Mg3Cu5 (space group C222), neutral Cu vacancy (site 2 of 4), 32-atom cell / revPBE+D3(BJ) / density of electronic states g(E) within roughly 0.4 eV on either side of the Fermi level: 0.291 states/eV per atom
C5GeSi5Sn (space group P3m1) / GGA-PBE / density of electronic states g(E) within roughly 0.4 eV on either side of the Fermi level: 0.122 states/eV per atom
Y-Sc-Cu compound Y3ScCu4 (space group Im-3m), calcium-on-scandium substitution (Ca_Sc), substituted fraction x = 1/4 / revPBE / density of electronic states g(E) within roughly 0.4 eV on either side of the Fermi level: 0.745 states/eV per atom
Heusler AlNi2Ti / GGA-PBEsol / density of electronic states g(E) within roughly 0.4 eV on either side of the Fermi level: 0.766 states/eV per atom
CdGeAs2 (cadmium germanium diarsenide) (space group Amm2), antimony-on-germanium substitution (Sb_Ge) (site 2 of 2), substituted fraction x = 1/8 / PBE+D3 / density of electronic states g(E) within roughly 0.4 eV on either side of the Fermi level: 0.298 states/eV per atom
CGe2Si (space group P-4m2) / GFN1-xTB (tight binding) / density of electronic states g(E) within roughly 0.4 eV on either side of the Fermi level: 0.139 states/eV per atom
C5Ge2Si5 (space group Cm) / r²SCAN / density of electronic states g(E) within roughly 0.4 eV on either side of the Fermi level: 0.122 states/eV per atom
Mo-Al compound MoAl5 (space group R-3c) / GGA-PBEsol / density of electronic states g(E) within roughly 0.4 eV on either side of the Fermi level: 0.249 states/eV per atom
hafnium nickel germanide (Hf4Ni7Ge6) (space group Im-3m), palladium-on-nickel substitution (Pd_Ni) (6-fold site), 14.3% Pd substitution / DFT-LDA / density of electronic states g(E) within roughly 0.4 eV on either side of the Fermi level: 0.702 states/eV per atom
1T-titanium(IV) telluride (space group P-3m1), neutral titanium monovacancy (V_Ti), periodic cell with 27 atoms / rev-vdW-DF2 / density of electronic states g(E) within roughly 0.4 eV on either side of the Fermi level: 0.545 states/eV per atom
AlBP2 (space group C2/m), C substituting for P (next to 1 Al, 2 B and 1 P), 1 in 24 / DFT-LDA / density of electronic states g(E) within roughly 0.4 eV on either side of the Fermi level: 0.082 states/eV per atom
tantalum vanadium tungsten nitride (TaVWN3) (space group P-6), niobium-on-tantalum substitution (Nb_Ta), 16.7% Nb substitution / optB88-vdW / density of electronic states g(E) within roughly 0.4 eV on either side of the Fermi level: 0.568 states/eV per atom
VSnO4 (space group Cmmm), neutral Sn vacancy, 24-atom cell / GGA-PBEsol (remark: doubtful) / density of electronic states g(E) within roughly 0.4 eV on either side of the Fermi level: 0.001 states/eV per atom / highest spin moment of any atom: 0.000 μB
Ag-Cu-Ni-Al compound AgCuNiAl (space group F-43m) / GGA-PBE / density of electronic states g(E) within roughly 0.4 eV on either side of the Fermi level: 0.412 states/eV per atom
bcc metallic silver / revPBE / density of electronic states g(E) within roughly 0.4 eV on either side of the Fermi level: 0.285 states/eV per atom
CCdSiTe (space group R3m), indium-on-cadmium substitution (In_Cd), substituted fraction x = 1/7 / r²SCAN / density of electronic states g(E) within roughly 0.4 eV on either side of the Fermi level: 0.177 states/eV per atom
Bi5Ga6Sb (space group Pmm2) / GGA-PBEsol / density of electronic states g(E) within roughly 0.4 eV on either side of the Fermi level: 0.102 states/eV per atom
tungsten titanium silicide (WTiSi2) (space group P-6m2), hafnium-on-tungsten substitution (Hf_W), substituted fraction x = 1/9 / GGA-PBE / density of electronic states g(E) within roughly 0.4 eV on either side of the Fermi level: 0.531 states/eV per atom
C2SiTa (space group P3m1), bismuth-on-silicon substitution (Bi_Si) (site 3 of 3), substituted fraction x = 1/9 / optB86b-vdW / density of electronic states g(E) within roughly 0.4 eV on either side of the Fermi level: 0.299 states/eV per atom
Ni3Sn2 (space group Pnma) / GGA-PBEsol / density of electronic states g(E) within roughly 0.4 eV on either side of the Fermi level: 0.553 states/eV per atom
Ag4FO (space group P2/m) / GGA-PBEsol / density of electronic states g(E) within roughly 0.4 eV on either side of the Fermi level: 0.267 states/eV per atom / energy of mixing ΔE_mix (reference states: Ag2F and Ag2O, both in space group P-3m1): -9.474 meV atom⁻¹
hafnium nickel antimonide (Hf6NiSb2) (space group P-62m), bismuth-on-antimony substitution (Bi_Sb), 25% Bi substitution / r²SCAN / density of electronic states g(E) within roughly 0.4 eV on either side of the Fermi level: 0.565 states/eV per atom
MoSi4C5 (space group P3m1) / GFN1-xTB (tight binding) (remark: doubtful: the average over energy may be far from the value at the Fermi level itself, and can even change the other way) / density of electronic states g(E) within roughly 0.4 eV on either side of the Fermi level: 0.200 states/eV per atom
PdNi (space group P-6m2) / GGA-PBEsol / density of electronic states g(E) within roughly 0.4 eV on either side of the Fermi level: 1.643 states/eV per atom / spin polarization ratio near the Fermi energy: -61.75 % / highest spin moment of any atom: 0.762 μB